With derived from the RPA on the volume (on r2SCAN's orbitals), we obtain for MgInGaTe4 (I-4) a ρ_RPA of 5.14 g/cm³.
Calculations on Sn2CuCoHf2 (P3m1, no. 156) with derived from the RPA on the volume (on r2SCAN's orbitals) yield a ρ_RPA of 11.04 g/cm³.
With derived from the RPA on the volume (on r2SCAN's orbitals), we obtain for SiPN3 (Pmn21, no. 31) a ρ_RPA of 3.024 g/cm³.
With derived from the RPA on the volume (on r2SCAN's orbitals), we obtain for HfNiH3 (Cmcm) a ρ_RPA of 10.43 g/cm³.
Calculations on 2H-BaNiO3 (P63/mmc) with derived from the RPA on the volume (on r2SCAN's orbitals) yield a ρ_RPA of 6.13 g/cm³.
With derived from the RPA on the volume (on r2SCAN's orbitals), we obtain for B2 ScAl (Pm-3m) a ρ_RPA of 3.13 g/cm³.
Calculations on Ba2ZnO3 (Pnma) with derived from the RPA on the volume (on r2SCAN's orbitals) yield a ρ_RPA of 6.28 g/cm³.
Calculations on InAuO2 (P63/mmc, no. 194) with derived from the RPA on the volume (on r2SCAN's orbitals) yield a ρ_RPA of 9.687 g/cm³.
Calculations on monoclinic AlNbO4 (C2/m) with derived from the RPA on the volume (on r2SCAN's orbitals) yield a ρ_RPA of 4.311 g/cm³.
With derived from the RPA on the volume (on r2SCAN's orbitals), we obtain for Mg2Si5N8 (Cc) a ρ_RPA of 2.957 g/cm³.
Calculations on W2TeS3 (P3m1) with derived from the RPA on the volume (on r2SCAN's orbitals) yield a ρ_RPA of 8.40 g/cm³.
With derived from the RPA on the volume (on r2SCAN's orbitals), we obtain for ilmenite-type TiZnO3 (R-3, no. 148) a ρ_RPA of 5.16 g/cm³. When it is measured, the density is 5.16 g/cm³.
Calculations on Ca3InB3O9 (R-3, no. 148) with derived from the RPA on the volume (on r2SCAN's orbitals) yield a ρ_RPA of 3.70 g/cm³.
Calculations on MgHg2Se3 (Imm2) with derived from the RPA on the volume (on r2SCAN's orbitals) yield a ρ_RPA of 6.58 g/cm³.
Calculations on Al11O15N (P1) with derived from the RPA on the volume (on r2SCAN's orbitals) yield a ρ_RPA of 3.646 g/cm³.
Calculations on LiMnO4·3H2O (P63mc) with derived from the RPA on the volume (on r2SCAN's orbitals) yield a ρ_RPA of 2.179 g/cm³. Measurements on it find a density of 2.06 g/cm³ (hexagonal, 298 K).
With derived from the RPA on the volume (on r2SCAN's orbitals), we obtain for thortveitite (Sc2Si2O7) a ρ_RPA of 3.38 g/cm³. Experimentally, Sc2Si2O7 (C2/m) has a density of 3.39 g/cm³.
With derived from the RPA on the volume (on PBEsol's orbitals), we obtain for NaAsS2 (P21/c, no. 14) a ρ_RPA of 2.92 g/cm³. Experiment gives it a density of 2.86 g/cm³ (monoclinic, directly measured density).
Calculations on CuNi9V2 (P4/mmm, no. 123) with derived from the RPA on the volume (on r2SCAN's orbitals) yield a ρ_RPA of 8.54 g/cm³.
With derived from the RPA on the volume (on r2SCAN's orbitals), we obtain for Mg5O6H2 (R-3m, no. 166) a ρ_RPA of 3.199 g/cm³.
Calculations on AlFe4Ge (P3m1, no. 156) with derived from the RPA on the volume (on r2SCAN's orbitals) yield a ρ_RPA of 7.19 g/cm³.
Calculations on CaRh2Ge2 (I4/mmm) with derived from the RPA on the volume (on r2SCAN's orbitals) yield a ρ_RPA of 7.34 g/cm³.
Calculations on chalcopyrite GaCuTe2 with derived from the RPA on the volume (on r2SCAN's orbitals) yield a ρ_RPA of 5.94 g/cm³. In the lab, it shows a density of 5.95 g/cm³ (chalcopyrite, 298 K).
With derived from the RPA on the volume (on r2SCAN's orbitals), we obtain for ordered Hf2.5Zr0.5C2 (C2/m, no. 12) a ρ_RPA of 11.57 g/cm³.
With derived from the RPA on the volume (on r2SCAN's orbitals), we obtain for NbCuO3 (C2/m, no. 12) a ρ_RPA of 4.95 g/cm³.
Calculations on CuRbTe (P4/nmm, no. 129) with derived from the RPA on the volume (on r2SCAN's orbitals) yield a ρ_RPA of 5.333 g/cm³.
With derived from the RPA on the volume (on r2SCAN's orbitals), we obtain for corundum-type Mg4Ta2O9 (P-3c1) a ρ_RPA of 6.21 g/cm³.
With derived from the RPA on the volume (on r2SCAN's orbitals), we obtain for C11b MoGe2 a ρ_RPA of 8.95 g/cm³. Experiment gives MoGe2 (I4/mmm) a density of 8.91 g/cm³ (β, MoSi2 type, X-ray).
With derived from the RPA on the volume (on r2SCAN's orbitals), we obtain for NiNbH3 (Cmcm, no. 63) a ρ_RPA of 7.14 g/cm³.
Calculations on ZnIn2Te4 (I-4) with derived from the RPA on the volume (on r2SCAN's orbitals) yield a ρ_RPA of 5.73 g/cm³. As measured, ZnIn2Te4 (I-4) has a density of 5.83 g/cm³ (defect chalcopyrite).
Calculations on Mg3(BO3)(OH)2F (P21/m) with derived from the RPA on the volume (on r2SCAN's orbitals) yield a ρ_RPA of 2.846 g/cm³.